Formula & Case & Theory & Remark & Radial distance R of the 4 nearest As atoms from Nb [Å] & Nb–As bond-stretching force constant (4 nearest As neighbours) [eV/Å²] \\
\hline
ZB gallium(III) arsenide & niobium atom occupying a gallium lattice site (NbGa), net charge: +1, unpaired electrons: 1 & HSE06 & from a small supercell, whose images affect the defect strongly & 2.51 & 8.8 \\